First-principles data

[r2SCAN meta-GGA] IrNi6Cu2Ag3 (Immm) (remark: doubtful): volume = 12.7 Å³/atom
[rVV10] InGa5Se5S (Cm): volume = 25.9 Å³/atom